Calculated properties

[rev-vdW-DF2] (EtCp)2Ru/Cu(100), bare surface, molecular adsorption, coverage 0.99 nm⁻² (remark: partly dissociated, with a bond stretched by over 18%): shortest bond from adsorbate Ru to surface Cu = 2.59 Å